Simulation summary

Within r²SCAN+D4, the (001) surface of Y3ZnC3 (Pmma) is found to have a surface energy of 1.4 J/m².
Within r²SCAN+rVV10, InScTe3(10-17) surface (No. 160) is found to have a surface energy of 0.5 J/m².
Within r2SCAN, the (111) surface of Mg3Nb2O8 (C2/m) is found to have a surface energy of 1.0 J/m².
Within r2SCAN, the (0001) surface of MgZr2N (R-3m) is found to have a surface energy of 1.3 J/m².
Co3Ta2Si(11-23) surface (No. 194) was studied in r2SCAN, where its surface energy equals 2.9 J/m².
Be12Mo(100) surface (No. 139) was studied in r2SCAN, where its surface energy equals 2.5 J/m².
Within r²SCAN+rVV10, Ga2Te3(010) surface (No. 9) is found to have a surface energy of 0.4 J/m².
Within r2SCAN, B2 ReTi(210) surface is found to have a surface energy of 3.1 J/m².